Computed values

| Compound | Space group | System | Functional | Remark | Isotropic ¹⁷O hyperfine coupling a [MHz] | Axial ¹⁷O hyperfine coupling b (A∥ = a + 2b) [MHz] | Quadrupole coupling eQVzz/h of ¹⁷O [MHz] | Net spin on the atom (in its Voronoi cell) [electrons] |
|---|---|---|---|---|---|---|---|---|
| alpha-quartz SiO₂ | - | vanadium-on-silicon substitution, charge -1, spin 1, about C2 symmetry, nucleus: O with 2 Si at 1.60 to 1.63 Å, 4.1 Å from the atom with the most spin, mean of 2 alike | PBEsol on HSE06 geometries | - | -0.98 | -0.20 | -4.87 | 0.001 |
| sapphire (Al₂O₃) | - | carbon interstitial, charge +3, spin 1/2, about C1 symmetry, nucleus: O with 4 Al at 1.85 to 2.01 Å, 2.49 Å from the atom with the most spin | PBEsol on HSE06 geometries | a lower, rearranged state exists | -12.9 | -6.32 | 2.20 | 0.039 |
| monoclinic HfO₂ | - | native hafnium interstitial, charge -1, spin 1/2, about C1 symmetry, nucleus: O with 5 Hf at 2.12 to 2.30 Å, 2.19 Å from the atom with the most spin | DD-PBE0 on HSE06 geometries | - | -13.8 | -1.08 | 1.63 | 0.006 |
| InGaZnO₄ | P2/m | sulfur-on-oxygen substitution, Ga and Zn ordered in rows, charge +3, spin 1/2, on the O site with 3 In and 1 Zn at a mean 2.12 Å, about C1 symmetry, nucleus: O with 1 S at 1.63 Å, 1 Ga at 1.98 Å and 1 Zn at 2.19 Å, 1.63 Å from the atom with the most spin | PBEsol on HSE06 geometries | this charge is never the stable one | -5.32 | -14.0 | -9.17 | 0.079 |